Computed values

amorphous Ga-Zn-O with Ga:Zn = 1:1, O atom (neighbours Ga at 1.80 Å (which has 4 O), Zn at 1.95 Å (4 O), Zn at 1.98 Å (4 O); 3.4 Å from the defect) at an O vacancy (charge 0; the missing O was bonded to 2 Ga and 1 Zn; nearest metals Ga at 1.5 Å, Ga at 1.7 Å, Zn at 2.5 Å, Ga at 3.5 Å and Ga at 3.8 Å), 1 eV broadening applied, energy calibrant: measured ZnO peak by LAK with a full core hole on r²SCAN geometries (remark: not checked against measurements; a learned potential made the glass) => peak absorption cross section at the oxygen K edge (1st peak out of 4) 0.97 Mb, σ_abs at O K-edge peak 2 of 4 0.75 Mb, O K-edge XAS peak height (absolute cross section, 3rd of 4 peaks) 0.46 Mb, O K-edge absorption cross section at the 4th of 4 peaks 0.42 Mb
zinc-blende GaAs (space group F-43m), Ag on Ga's site, charge -2, atom: Ga with 4 As at 2.40 to 2.47 Å, 4.0 Å from the defect by r²SCAN => ground-state partial charge on gallium from Bader analysis 0.66 e, Ga Bader charge variation ΔQ with respect to the perfect lattice -0.01 e
amorphous In-Ga-Zn oxide (In:Ga:Zn = 1:4:1), O atom (of a hydroxyl; neighbours Ga at 1.94 Å (which has 4 O), Zn at 2.04 Å (4 O); H at 0.970 Å; 0.97 Å from the defect) at interstitial H (charge +1; as a hydroxyl; nearest metals Ga at 2.5 Å, Zn at 2.5 Å, In at 3.0 Å, Ga at 3.4 Å and In at 3.4 Å), 1 eV broadening, energy scale calibrated to ZnO's measured peak by LAK with a full core hole on r²SCAN geometries (remark: such values missed their lab check; a learned potential made the glass) => photon energy at which the O K-edge absorption cross section first reaches 0.25 Mb 533.84 eV, absorption-weighted mean photon energy ⟨E⟩ at the O K edge from 528 to 548 eV 539.27 eV, O K-edge NEXAFS peak energy (sole peak) 536.4 eV
the aqueous cleavage of the In-O bond of In(OH)2(H2O)-OIn(OH)2(H2O) (a cluster model of In2O3) by H3PO4, 3 further explicit waters, etchant at 1 mol/L, a path on which the metal first binds the new group by PBE0-D3(BJ)/SMD//B3LYP-D4 (remark: this method missed its lab check; includes the metal's uptake of water; the metal may hold too few waters; forms with a further bridge, which can be much lower, were left out) => free energy of the pre-reaction complex with respect to the isolated reactants at 25 °C -87.5 kJ/mol, G_rel of the 1st TS (forming In–O bond, 25 °C, zero at separated reactants) -73.4 kJ/mol, ΔG of the first intermediate (bond unbroken, new non-aqua ligand on the metal) vs. separated reactants at 25 °C -115.3 kJ/mol, G(TS2) − G(separated reactants) for the In–O bond-forming and H-transfer step at 25 °C -92.6 kJ/mol, free energy of intermediate 2, with the bond unbroken and a new non-aqua ligand on the metal centre, relative to the isolated reactants at 25 °C -102.3 kJ/mol, G_rel of the 3rd TS (In-O bond-breaking step, T = 25 °C, zero at isolated reactants) -68.9 kJ/mol
4H-SiC (P63mc) with Se on 1.56% of the C sites (7.6×10²⁰ cm⁻³), periodic array of neutral dopants, site beside 4 Si (hexagonal), at the undoped r2SCAN lattice, site symmetry m, no spin-orbit coupling by r²SCAN (remark: not checked against measurements; another form is close in energy, and other methods may prefer it; one dopant per cell can't show mixed charge states) => number of free carriers each dopant contributes to the host bands 0.00
H-elimination step cyclo[C(CHC)CH(O)CHCHCH]* → cyclo[C(CHC)CH(O)CHCCH]* + H* on an Rh(100) slab by harmonic transition-state theory on r²SCAN+rVV10//rev-vdW-DF2 (remark: the same calculation in rev-vdW-DF2 missed its lab check on barriers) => log10 of the forward rate constant in s⁻¹ at 200 °C 4.7, log10 of the forward rate constant in s⁻¹ at 300 °C 6.2, log10 of the forward rate constant in s⁻¹ at 400 °C 7.3, log10 of the reverse rate constant in s⁻¹ at 300 °C, per site at unit coverages 8.6
bare Cu(100) substrate, ordered monolayer of the carboxylic acid C8H8O2 (R-COOH → RCOO* + ½ H2, R = benzyl), coverage 3.94 molecules nm⁻², 2 per surface cell by rev-vdW-DF2 => average number of molecule–surface bonds 3 per molecule, mean bonding distance between oxygen in the molecule and copper in the surface 2.09 Å
cubic yttria, (Al_Y–Hf_Y) defect complex, charge 0, C1 symmetry, local vibrational mode: the highest of 2 found about its light atoms, mainly a stretch of O-Al by r²SCAN => kinetic energy distribution (KED) fraction for the more strongly contributing of 2 O atoms located 1.81 Å from the defect Al 0.54, KE(defect Al)/KE(mode) 0.24, fraction of the mode's kinetic energy on an O atom 1.81 Å from the defect's Al (smaller fraction of 2 such atoms) 0.04, fractional contribution to the kinetic energy of the mode from one oxygen atom located 1.88 Å from the defect aluminum 0.02, angle of the mode eigenvector to a ⟨110⟩ axis at the defect's aluminum atom 7 °
wurtzite gallium nitride (space group P6₃mc), (Li_Ga–O_N) defect complex, spin state with total moment 2 μB for defect charge +1 and 1 μB for defect charge 0 by HISS (remark: from an extrapolated curve; such barriers missed their lab check, and real ones can be far lower) => classical barrier for electron capture at charge state +1 (configuration-coordinate diagram) 1.64 eV
C interstitial near the SiO₂/4H-SiC(11̄00) interface, 1.0 Å past interface 1 into the amorphous SiO₂, for q = +2 bound to 1 C + 1 O, for q = -2 bound to 1 O by HSE (remark: one site in one model; its rebonding leaves an atom further out short of a bond) => integrated spin density in charge state +1 1 μB, shortest bond length of the C atom, to O, charge state +1 1.132 Å, IAO partial charge on C (charge state +1) 0.56 e, maximum on-site spin moment from Hirshfeld partitioning, on C, charge state +1 0.58 μB
amorphous In-Zn-O with In:Zn = 1:5, Zn atom (bonded to 4 O; to 5 O without the defect; 3.50 Å from the defect) at interstitial H (charge -1; as H on metal; nearest metals Zn at 1.7 Å, Zn at 1.7 Å, Zn at 2.6 Å, In at 2.6 Å and In at 3.3 Å) by r²SCAN (remark: such values missed their lab check; a learned potential made the glass; usually not the lowest form at this charge) => ⁶⁷Zn quadrupole coupling C_Q (eQV_zz/h) 19.2 MHz, quadrupolar asymmetry 0.88
reaction Mo((CH₃)₃CN)2(N(CH₃)₂)2* → Mo((CH₃)₃CN)2(CH₃NCH₂)(N(CH₃)₂)* + H* on Mo(321) precovered with 5.4 Si per nm², supercell area of 1.67 nm² by rev-vdW-DF2 (remark: this method missed its lab check on clean surfaces' barriers) => energy barrier for the surface reaction from the adsorbed initial state 0.57 eV, transition-state energy referenced to the vapour-phase reactant -2.33 eV